Substitutional Co on the Al site (CoAl) in monoclinic Al7BN8 in No. 8 (alloy with ordered site occupancy, 4b crystallographic site with 4 adjacent nitrogen atoms, 1.90 Å away on average) was studied in DFT (r2SCAN), where its distance from the Co atom to its nearest neighbour, N (charge -1) equals 1.98 Å, its displacement of the Co atom from the lattice site (charge -1) equals 0.05 Å, its distance from the Co atom to its nearest neighbour, N (charge -2) equals 2.00 Å and its displacement of the Co atom from the lattice site (charge -2) equals 0.32 Å.